Simulation summary

With PET-OMat-S (machine-learned potential), we obtain for tetragonal Mo2Ta3W (P4/mmm, no. 123) a Hill shear modulus of 62.09 GPa, an E_VRH of 170.7 GPa, an elastic stiffness c11 of 344.5 GPa, an elastic stiffness c12 of 166.8 GPa, an elastic stiffness c13 of 167.3 GPa and an elastic stiffness c33 of 346.6 GPa. With PET-OMat-S (machine-learned potential), we obtain for monoclinic MgPb2S3SnTe (Pm, no. 6) a Hill shear modulus of 18.21 GPa, an E_VRH of 46.68 GPa, a max. Γ phonon freq. (computed cell) of 260.4 1/cm, a MgPb2SnTe4–MgPb2SnS4 mixing energy (P2/m endmembers as reference) of 12.63 meV atom⁻¹, a Hill-averaged Poisson ratio of 0.282 and a polycrystalline longitudinal sound velocity of 3.164 km/s. Calculations on ScYO3 (R-3) with DFT-PBEsol yield a Hill shear modulus of 70.41 GPa, an E_VRH of 184.8 GPa, an elastic stiffness c11 of 287.5 GPa, an elastic stiffness c12 of 146.3 GPa and an elastic stiffness c13 of 105.2 GPa. Calculations on Co2SnPb3 (Fmm2) with PET-OMat-S (machine-learned potential) yield a Hill shear modulus of 29.29 GPa, an E_VRH of 76.10 GPa, a max. Γ phonon freq. (computed cell) of 147.7 1/cm, a Hill-averaged Poisson ratio of 0.299, a polycrystalline longitudinal sound velocity of 2.988 km/s and a transverse sound velocity v_t of the polycrystalline aggregate of 1.601 km/s. Calculations on triclinic Mg2S2Se3TeZn4 (P1, no. 1) with PET-MAD-S 1.6 (machine-learned potential) yield a Hill shear modulus of 23.51 GPa, an E_VRH of 61.97 GPa, a max. Γ phonon freq. (computed cell) of 344.5 1/cm, a Mg2Zn4S5Te–Mg2Zn4Se5Te mixing energy (P3 endmembers as reference) of 6.461 meV atom⁻¹, a Hill-averaged Poisson ratio of 0.318 and a polycrystalline longitudinal sound velocity of 4.517 km/s. Calculations on rhombohedral Ge2MgO8Zn3 (R-3m, no. 166) with rigid-ion Morse (force field) yield a Hill shear modulus of 89.72 GPa, an E_VRH of 230.8 GPa, a max. Γ phonon freq. (computed cell) of 886.4 1/cm, a Mg2GeO4–Zn2GeO4 mixing energy (Fd-3m endmembers as reference) of 0.863 meV atom⁻¹, a Hill-averaged Poisson ratio of 0.286 and a polycrystalline longitudinal sound velocity of 7.199 km/s. Calculations on monoclinic Co2CrMnTa2 (C2/m, no. 12) with SevenNet-0 (machine-learned potential) yield a Hill shear modulus of 46.15 GPa, an E_VRH of 127.7 GPa, a max. Γ phonon freq. (computed cell) of 285.9 1/cm, a Ta2CrMn3–Ta2CrCo3 mixing energy (R-3m endmembers as reference) of 14.68 meV atom⁻¹, a Hill-averaged Poisson ratio of 0.384 and a polycrystalline longitudinal sound velocity of 4.439 km/s. Calculations on WMoPtAl (F-43m) with EAM (force field) yield a Hill shear modulus of 55.87 GPa, an E_VRH of 152.8 GPa, an elastic stiffness c11 of 245.2 GPa, an elastic stiffness c12 of 165.4 GPa, an elastic stiffness c44 of 70.01 GPa and a Hill-averaged Poisson ratio of 0.367.